Relaxed structures from a DFT study of interstitial Ni at the As core of the Frank partial of vacancy type in GaAs (F-43m)

They can include metastable forms and reference structures, such as a clean host or a free molecule. Learned potentials proposed many of the starting structures, and made any amorphous part.

The defect in the dipole's cell (As308Ga308Ni, charge +1, net moment 1 μB), relaxed in r2SCAN:
617
Lattice="21.3215 -21.2769 -1.8854 20.0624 21.2769 1.9412 0 0 16.0337" pbc="T T T"
Ga 10.283 -3.636 -0.069
Ga 26.279 -11.032 0.04
As 26.288 -8.576 0.036
As 19.376 -8.494 0.044
Ga 21.697 -7.748 0.043
Ga 28.536 -7.613 0.021
As 33.069 -7.455 0.042
Ga 14.814 -7.392 0.029
Ga 7.867 -6.643 0.028
As 21.707 -5.303 0.038
As 28.514 -5.205 0.028
As 14.85 -4.961 0.009
Ga 24.007 -4.538 0.036
Ga 17.194 -4.331 0.036
As 7.916 -4.172 0.009
Ga 30.556 -3.878 0.041
Ga 3.351 -2.956 0.022
As 24.098 -2.104 0.033
Ga 29.544 -1.695 0.038
Ga 19.56 -1.174 0.049
Ga 26.363 -1.22 0.022
As 3.492 -0.469 0.034
As 37.711 -0.353 0.048
As 19.104 -18.34 0.09
Ga 21.489 -17.575 0.096
As 21.577 -15.113 0.072
Ga 23.93 -14.331 0.068
Ga 16.942 -14.093 0.067
As 23.964 -11.869 0.052
As 16.996 -11.627 0.051
Ga 19.342 -10.944 0.054
Ga 12.43 -10.401 0.063
As 12.446 -7.947 0.065
Ga 35.274 -6.259 0.059
As 35.281 -3.734 0.053
Ga 37.64 -2.849 0.056
As 17.244 -1.909 0.053
As 12.646 1.851 0.292
Ga 9.447 7.585 1.839
As 13.664 -1.62 1.886
As 14.098 7.648 1.948
As 9.525 10.037 1.9
Ga 11.683 11.337 1.931
Ga 29.683 -10.625 2.045
As 22.837 -8.581 2.046
As 15.922 -8.264 2.044
As 29.761 -8.163 2.046
Ga 25.146 -7.761 2.041
As 8.963 -7.562 2.039
Ga 18.267 -7.619 2.047
Ga 11.315 -6.96 2.04
As 25.15 -5.311 2.038
As 18.294 -5.182 2.044
As 11.323 -4.474 2.037
Ga 20.607 -4.451 2.044
Ga 27.41 -4.384 2.029
As 31.891 -4.276 2.045
Ga 13.718 -4.046 1.971
As 4.502 -3.833 2.022
Ga 6.893 -3.175 2.013
As 20.681 -2.014 2.048
As 27.727 -1.953 2.031
Ga 22.99 -1.246 2.042
Ga 16.064 -1.082 2.035
As 7.166 -0.654 1.998
As 34.066 -0.305 2.04
Ga 4.806 0.316 2.011
Ga 31.875 0.996 2.029
As 22.992 1.181 2.048
Ga 25.3 1.957 2.036
As 4.947 2.821 2.019
As 32.156 3.479 2.019
Ga 7.331 3.628 2.043
Ga 34.541 4.035 2.02
As 25.303 4.364 2.028
Ga 27.649 4.932 2.021
Ga 20.841 5.307 2.039
As 7.339 6.199 1.96
As 34.649 6.522 2.006
As 27.725 7.365 2.004
As 20.848 7.746 2.002
Ga 30.104 7.868 2.003
Ga 23.164 8.485 2.001
Ga 16.346 8.589 1.979
As 30.124 10.324 1.99
As 23.189 10.928 1.984
As 16.308 11.028 1.961
Ga 25.53 11.608 1.986
Ga 18.616 11.87 1.971
As 25.563 14.055 1.971
As 18.637 14.325 1.958
Ga 20.978 15.107 1.965
As 21.043 17.567 1.955
As 22.677 -18.404 2.107
Ga 17.935 -17.486 2.091
As 25.111 -15.142 2.077
As 18.058 -15.006 2.073
Ga 20.418 -14.272 2.076
Ga 27.445 -14.276 2.059
As 20.475 -11.809 2.059
As 27.467 -11.779 2.053
As 13.545 -11.331 2.058
Ga 22.808 -11.038 2.055
Ga 15.897 -10.714 2.056
Ga 31.894 -6.785 2.052
Ga 34.057 -2.934 2.051
Ga 38.951 0.457 2.05
As 16.201 1.316 2.08
Ga 18.486 2.094 2.056
As 18.551 4.524 2.063
Ga 14.014 5.258 2.147
As 11.582 4.755 2.561
As 10.843 6.876 3.702
As 12.705 1.439 3.836
Ga 12.895 8.277 3.926
As 12.891 10.708 3.941
As 17.503 17.601 3.949
As 19.97 20.879 3.947
Ga 12.437 -10.383 4.046
As 26.279 -8.574 4.049
As 12.446 -7.928 4.025
Ga 21.699 -7.751 4.05
Ga 28.511 -7.58 4.037
Ga 14.805 -7.343 4.034
Ga 7.852 -6.647 4.043
As 21.711 -5.306 4.046
As 28.5 -5.182 4.04
As 14.823 -4.897 4.009
Ga 24.011 -4.542 4.043
Ga 17.179 -4.32 4.04
As 7.885 -4.177 4.042
Ga 30.555 -3.877 4.045
Ga 3.357 -2.956 4.023
As 24.102 -2.108 4.046
As 17.218 -1.899 4.033
Ga 29.544 -1.695 4.018
Ga 19.538 -1.166 4.037
Ga 26.367 -1.227 4.044
Ga 12.687 -0.959 4.043
As 3.508 -0.471 3.999
Ga 1.165 0.399 3.995
As 30.536 0.502 4.037
Ga 35.359 0.517 4.036
As 26.402 1.154 4.046
Ga 21.851 2.021 4.045
As 35.616 3.05 4.029
Ga 3.741 3.658 4.011
As 28.737 4.122 4.043
As 21.918 4.454 4.049
Ga 31.125 4.483 4.036
Ga 24.226 5.196 4.049
As 31.21 6.941 4.013
Ga 33.574 7.486 4.013
As 24.273 7.626 4.006
As 17.438 7.784 4.006
Ga 26.614 8.281 3.988
Ga 19.739 8.591 4.007
As 26.643 10.714 3.984
As 19.748 11.038 3.982
Ga 29.019 11.254 3.991
Ga 15.132 11.775 3.964
Ga 22.077 11.8 3.985
As 15.148 14.251 3.951
As 22.119 14.256 3.971
Ga 24.473 14.969 3.976
Ga 17.468 15.132 3.96
Ga 19.873 18.402 3.956
As 19.105 -18.34 4.1
Ga 21.491 -17.579 4.11
As 21.576 -15.116 4.084
Ga 23.929 -14.335 4.082
Ga 16.941 -14.102 4.075
As 23.956 -11.871 4.064
As 16.998 -11.636 4.06
Ga 26.267 -11.032 4.056
Ga 19.342 -10.945 4.062
As 19.377 -8.496 4.051
As 33.076 -7.472 4.054
Ga 35.276 -6.262 4.066
As 35.281 -3.736 4.053
Ga 37.639 -2.848 4.064
As 37.709 -0.352 4.052
Ga 8.246 0.081 4.12
As 19.543 1.266 4.08
Ga 15.059 2.118 4.061
As 8.493 2.608 4.068
As 15.17 4.505 4.117
Ga 17.442 5.354 4.061
Ga 10.25 -3.672 4.15
Ga 10.919 3.128 4.234
As 10.321 -1.26 4.759
Ga 28.617 1.832 4.798
As 7.341 6.157 5.925
Ga 9.559 7.311 5.859
As 9.605 9.861 5.859
Ga 11.687 11.309 5.946
As 27.484 -11.797 6.048
Ga 29.713 -10.668 5.977
As 15.915 -8.264 6.036
As 29.773 -8.191 6.012
As 8.971 -7.57 6.047
Ga 31.892 -6.783 6.048
As 25.152 -5.307 6.048
As 18.285 -5.186 6.043
Ga 20.598 -4.457 6.045
Ga 27.409 -4.376 6.046
As 31.89 -4.271 6.05
As 4.474 -3.844 6.034
Ga 6.842 -3.161 6.046
As 20.653 -2.021 6.045
As 27.748 -1.948 6.043
Ga 22.967 -1.257 6.044
As 34.126 -0.336 6.048
Ga 4.678 0.338 6.031
Ga 31.934 0.875 6.039
As 22.941 1.171 6.044
Ga 25.222 1.917 6.036
As 4.951 2.824 6.016
As 32.154 3.415 6.028
Ga 34.526 4.025 6.031
As 25.346 4.345 6.033
Ga 27.676 5.067 6.026
As 34.647 6.513 6.019
As 27.712 7.464 6.012
As 13.993 7.562 5.977
As 20.855 7.737 6.008
Ga 30.108 7.89 6.011
Ga 16.261 8.535 6.002
Ga 23.17 8.484 6.008
As 30.133 10.343 5.999
As 23.186 10.923 5.991
As 16.285 10.991 5.976
Ga 25.531 11.584 5.993
Ga 18.598 11.851 5.983
As 25.556 14.036 5.983
As 18.63 14.312 5.968
Ga 20.973 15.101 5.973
As 21.045 17.563 5.96
As 22.691 -18.402 6.118
Ga 17.932 -17.486 6.099
As 25.131 -15.142 6.084
As 18.056 -15.007 6.083
Ga 20.413 -14.272 6.083
Ga 27.483 -14.301 6.071
As 20.473 -11.809 6.068
As 13.536 -11.308 6.064
Ga 22.805 -11.037 6.065
Ga 15.893 -10.712 6.056
As 22.837 -8.58 6.055
Ga 25.144 -7.756 6.051
Ga 18.262 -7.621 6.051
Ga 11.353 -7.086 6.06
As 11.413 -4.662 6.059
Ga 13.758 -4.036 6.051
Ga 34.071 -2.949 6.058
As 13.78 -1.616 6.144
Ga 16.128 -1.075 6.054
As 6.94 -0.634 6.075
Ga 38.959 0.455 6.057
Ga 18.41 2.106 6.091
Ga 7.363 3.621 6.06
As 18.504 4.533 6.086
Ga 13.975 5.137 6.124
Ga 20.809 5.297 6.052
As 16.077 1.347 6.157
Ga 12.662 1.368 6.308
As 11.939 3.749 6.4
As 10.564 -1.076 7.299
Ga 28.617 1.834 7.27
Ni 12.767 -0.345 7.907
Ga 8.418 0.159 7.938
As 10.706 6.842 7.929
Ga 28.535 -7.611 8.03
Ga 7.89 -6.602 8.043
As 21.708 -5.305 8.05
As 28.512 -5.204 8.039
As 14.85 -4.965 8.036
Ga 24.008 -4.54 8.049
As 7.963 -4.122 8.022
Ga 10.338 -3.528 7.95
Ga 3.356 -2.954 8.04
As 24.104 -2.107 8.043
Ga 26.367 -1.222 8.035
Ga 1.161 0.401 8.032
As 30.534 0.502 8.038
As 26.404 1.158 8.029
As 35.615 3.046 8.036
Ga 3.765 3.659 8.018
As 28.738 4.128 8.012
As 21.926 4.453 8.046
Ga 31.127 4.486 8.016
Ga 24.231 5.197 8.019
As 31.211 6.944 8.013
Ga 33.571 7.502 8.016
As 24.271 7.626 8.017
As 17.441 7.776 8.001
Ga 12.816 8.207 7.985
Ga 26.612 8.279 8.033
Ga 19.742 8.585 8.003
As 12.872 10.665 7.96
As 26.639 10.711 8.009
As 19.749 11.032 7.988
Ga 29.011 11.252 8.002
Ga 15.111 11.762 7.973
Ga 22.076 11.796 7.993
As 15.142 14.246 7.961
As 22.114 14.251 7.98
Ga 24.464 14.963 7.982
Ga 17.464 15.131 7.968
As 17.505 17.602 7.957
Ga 19.88 18.405 7.963
As 19.995 20.883 7.954
As 19.103 -18.34 8.106
Ga 21.488 -17.575 8.111
As 21.577 -15.113 8.087
Ga 23.929 -14.33 8.081
Ga 16.942 -14.094 8.083
As 23.963 -11.868 8.066
As 16.997 -11.629 8.065
Ga 26.279 -11.031 8.053
Ga 19.342 -10.944 8.069
Ga 12.43 -10.397 8.081
As 26.287 -8.576 8.051
As 19.376 -8.495 8.056
As 12.447 -7.944 8.084
Ga 21.697 -7.75 8.057
As 33.069 -7.453 8.062
Ga 14.816 -7.39 8.05
Ga 35.274 -6.258 8.077
Ga 17.189 -4.328 8.051
Ga 30.556 -3.88 8.054
As 35.281 -3.734 8.071
Ga 37.64 -2.849 8.073
As 17.235 -1.909 8.063
Ga 29.545 -1.696 8.054
Ga 19.55 -1.181 8.063
As 3.499 -0.468 8.053
As 37.71 -0.353 8.064
Ga 35.359 0.515 8.06
As 19.584 1.253 8.054
Ga 21.879 2.019 8.056
As 8.579 2.815 8.086
Ga 17.382 5.345 8.096
As 15.094 4.494 8.175
Ga 14.94 2.081 8.279
Ga 10.665 4.329 8.395
As 12.543 1.71 9.066
As 13.637 -1.576 9.809
Ga 9.456 7.586 9.854
As 9.527 10.039 9.921
As 11.344 -4.451 10.045
Ga 27.409 -4.385 10.043
Ga 13.738 -3.99 9.986
As 4.513 -3.829 10.038
Ga 6.904 -3.16 10.027
As 27.728 -1.953 10.045
Ga 16.041 -1.108 10.049
As 7.182 -0.647 10.007
Ga 4.82 0.317 10.027
Ga 31.873 0.997 10.046
Ga 25.313 1.957 10.046
As 4.969 2.822 10.042
As 32.156 3.479 10.036
Ga 34.54 4.035 10.037
As 25.307 4.364 10.04
Ga 27.652 4.933 10.036
Ga 20.837 5.313 10.048
As 7.351 6.193 9.983
As 34.649 6.522 10.022
As 27.727 7.366 10.02
As 14.09 7.657 9.978
As 20.851 7.751 10.018
Ga 30.105 7.87 10.02
Ga 23.169 8.493 10.017
Ga 16.34 8.589 10.001
As 30.125 10.327 10.007
As 23.198 10.937 10
As 16.308 11.028 9.981
Ga 11.683 11.339 9.954
Ga 25.54 11.624 10.002
Ga 18.615 11.87 9.988
As 25.583 14.076 9.988
As 18.638 14.325 9.975
Ga 20.979 15.108 9.982
As 21.046 17.568 9.972
As 22.676 -18.404 10.121
Ga 17.934 -17.485 10.107
As 25.106 -15.141 10.091
As 18.058 -15.006 10.089
Ga 20.417 -14.271 10.091
Ga 27.439 -14.275 10.067
As 20.474 -11.809 10.075
As 27.463 -11.777 10.067
As 13.547 -11.333 10.074
Ga 22.808 -11.037 10.07
Ga 15.899 -10.719 10.073
Ga 29.671 -10.607 10.05
As 22.837 -8.58 10.061
As 15.927 -8.272 10.058
As 29.755 -8.149 10.058
Ga 25.146 -7.76 10.056
Ga 18.271 -7.622 10.061
As 8.971 -7.547 10.053
Ga 11.322 -6.94 10.053
Ga 31.891 -6.778 10.068
As 25.15 -5.31 10.053
As 18.299 -5.187 10.054
Ga 20.611 -4.457 10.058
As 31.888 -4.27 10.062
Ga 34.055 -2.931 10.067
As 20.695 -2.02 10.051
Ga 23.001 -1.249 10.052
As 34.065 -0.304 10.057
Ga 38.95 0.457 10.066
As 23.009 1.179 10.053
As 16.278 1.287 10.11
Ga 18.538 2.104 10.067
Ga 7.368 3.618 10.065
As 18.543 4.531 10.07
Ga 13.98 5.271 10.199
As 11.572 4.758 10.74
As 12.791 1.464 11.523
As 10.826 6.915 11.754
As 12.451 -7.928 12.034
Ga 14.811 -7.348 12.044
As 14.836 -4.906 12.007
Ga 3.357 -2.957 12.035
As 17.255 -1.914 12.023
Ga 29.542 -1.693 12.039
Ga 19.566 -1.171 12.039
Ga 12.722 -0.885 11.997
As 3.504 -0.472 12.007
Ga 1.162 0.399 12.008
As 35.615 3.05 12.046
Ga 3.74 3.659 12.02
As 31.21 6.941 12.03
Ga 33.574 7.485 12.029
As 24.279 7.632 12.02
As 17.444 7.785 12.022
Ga 12.893 8.284 11.96
Ga 26.62 8.288 12.003
Ga 19.744 8.595 12.025
As 12.892 10.714 11.966
As 26.649 10.723 11.999
As 19.752 11.041 11.998
Ga 29.024 11.267 12.005
Ga 15.133 11.776 11.983
Ga 22.081 11.805 12.002
As 15.149 14.252 11.969
As 22.124 14.26 11.987
Ga 24.479 14.976 11.992
Ga 17.468 15.133 11.977
As 17.503 17.601 11.966
Ga 19.872 18.402 11.971
As 19.969 20.879 11.962
As 19.103 -18.34 12.116
Ga 21.487 -17.578 12.123
As 21.573 -15.115 12.1
Ga 23.925 -14.333 12.096
Ga 16.941 -14.103 12.093
As 23.954 -11.87 12.08
As 16.999 -11.638 12.078
Ga 26.264 -11.029 12.07
Ga 19.344 -10.946 12.079
Ga 12.439 -10.383 12.06
As 26.277 -8.572 12.066
As 19.379 -8.497 12.068
Ga 21.701 -7.752 12.068
Ga 28.508 -7.575 12.055
As 33.072 -7.463 12.071
Ga 7.859 -6.636 12.059
Ga 35.275 -6.26 12.082
As 21.713 -5.307 12.063
As 28.497 -5.179 12.058
Ga 24.013 -4.542 12.061
Ga 17.193 -4.331 12.057
As 7.897 -4.165 12.057
Ga 30.553 -3.875 12.063
Ga 10.266 -3.656 12.146
As 35.28 -3.734 12.07
Ga 37.638 -2.848 12.08
As 24.105 -2.108 12.063
Ga 26.37 -1.227 12.061
As 37.708 -0.352 12.068
Ga 8.24 0.081 12.139
As 30.534 0.503 12.056
Ga 35.358 0.518 12.052
As 26.401 1.154 12.065
As 19.595 1.261 12.079
Ga 21.889 2.024 12.053
Ga 15.109 2.107 12.05
As 8.549 2.592 12.104
As 28.737 4.122 12.06
As 15.189 4.497 12.132
As 21.928 4.458 12.054
Ga 31.124 4.483 12.053
Ga 24.234 5.202 12.06
Ga 17.454 5.356 12.08
Ga 11.025 2.969 12.342
As 10.354 -1.237 12.759
Ga 28.615 1.832 12.819
Ga 9.513 7.367 13.845
As 7.325 6.16 13.937
As 9.583 9.9 13.872
Ga 29.702 -10.654 13.999
As 29.769 -8.181 14.033
Ga 13.762 -4.066 14.041
As 4.467 -3.847 14.049
As 13.886 -1.639 13.996
Ga 16.225 -1.063 14.047
Ga 4.661 0.338 14.039
As 4.943 2.825 14.025
As 32.153 3.415 14.045
Ga 34.526 4.025 14.049
As 25.345 4.347 14.048
Ga 27.675 5.068 14.042
As 34.647 6.513 14.036
As 13.99 7.512 13.992
As 27.712 7.466 14.028
As 20.867 7.743 14.023
Ga 30.109 7.892 14.026
Ga 16.256 8.517 14.017
Ga 23.179 8.49 14.023
As 30.134 10.345 14.013
As 23.193 10.929 14.007
As 16.282 10.979 13.992
Ga 11.681 11.321 13.962
Ga 25.537 11.591 14.01
Ga 18.596 11.847 13.999
As 25.563 14.042 13.999
As 18.628 14.309 13.983
Ga 20.972 15.1 13.987
As 21.045 17.562 13.975
As 22.684 -18.403 14.132
Ga 17.933 -17.486 14.117
As 25.124 -15.141 14.1
As 18.056 -15.007 14.101
Ga 20.414 -14.272 14.101
Ga 27.472 -14.296 14.082
As 20.473 -11.809 14.087
As 27.478 -11.793 14.064
As 13.536 -11.309 14.08
Ga 22.805 -11.036 14.084
Ga 15.894 -10.714 14.073
As 22.837 -8.579 14.075
As 15.917 -8.265 14.051
Ga 25.144 -7.755 14.071
As 8.972 -7.573 14.061
Ga 18.264 -7.624 14.07
Ga 11.357 -7.095 14.068
Ga 31.889 -6.776 14.067
As 25.151 -5.306 14.068
As 18.291 -5.19 14.064
As 11.413 -4.669 14.058
Ga 20.603 -4.456 14.065
Ga 27.409 -4.376 14.068
As 31.888 -4.265 14.069
Ga 6.835 -3.175 14.062
Ga 34.071 -2.947 14.075
As 20.658 -2.02 14.063
As 27.746 -1.948 14.066
Ga 22.971 -1.255 14.063
As 6.918 -0.64 14.082
As 34.126 -0.335 14.066
Ga 38.958 0.455 14.073
Ga 31.934 0.875 14.057
As 22.943 1.173 14.069
As 16.158 1.345 14.107
Ga 25.224 1.918 14.059
Ga 18.465 2.106 14.074
Ga 7.355 3.616 14.055
As 18.537 4.535 14.092
Ga 20.833 5.303 14.062
Ga 14.009 5.07 14.168
As 12.04 3.524 14.549
As 10.369 -1.211 15.28
Ga 28.615 1.835 15.292
Ga 12.695 -0.55 15.825
As 10.67 6.904 15.897
Ga 8.337 0.185 15.956
Ga 1.156 0.4 16.048
Ga 3.755 3.66 16.027
As 28.736 4.129 16.03
Ga 31.125 4.486 16.033
Ga 24.233 5.196 16.037
As 31.211 6.945 16.03
Ga 33.571 7.501 16.033
As 24.272 7.626 16.034
As 17.464 7.798 16.014
Ga 12.832 8.206 15.986
Ga 26.613 8.278 16.05
Ga 19.76 8.599 16.017
As 12.871 10.664 15.97
As 26.639 10.71 16.025
As 19.756 11.042 16.004
Ga 29.012 11.249 16.017
Ga 15.112 11.76 15.986
Ga 22.081 11.801 16.009
As 15.142 14.244 15.976
As 22.113 14.253 15.996
Ga 24.463 14.96 15.997
Ga 17.464 15.13 15.984
As 17.504 17.601 15.972
Ga 19.878 18.404 15.978
As 19.993 20.882 15.969
As 30.533 0.503 16.055
Ga 35.36 0.515 16.078
As 26.4 1.16 16.053
As 19.572 1.259 16.079
Ga 21.87 2.02 16.081
Ga 15.05 2.12 16.144
As 8.549 2.839 16.094
As 35.616 3.046 16.054
As 21.929 4.454 16.065
Ga 17.456 5.378 16.106
As 15.198 4.519 16.187
Ga 10.582 4.442 16.28
